DFT results

crystal; system; functional; remark; interlayer relaxation between cation layers 1 and 2 relative to the bulk (numbered from the surface, averaged over both faces) [%]; interlayer relaxation between cation layers 2 and 3 relative to the bulk (numbered from the surface, averaged over both faces) [%]; interlayer relaxation between cation layers 3 and 4 relative to the bulk (numbered from the surface, averaged over both faces) [%]; interlayer relaxation between cation layers 4 and 5 relative to the bulk (numbered from the surface, averaged over both faces) [%]; interlayer relaxation between cation layers 5 and 6 relative to the bulk (numbered from the surface, averaged over both faces) [%]; interlayer relaxation between cation layers 6 and 7 relative to the bulk (numbered from the surface, averaged over both faces) [%]
substrate-free HfO₂ film 12 cation layers thick, cut parallel to the (101) plane of the monoclinic P21/c crystal; bare; r²SCAN+rVV10; this method missed its lab check; -26.8; 17.2; -3.6; 1.8; -0.2; 0.7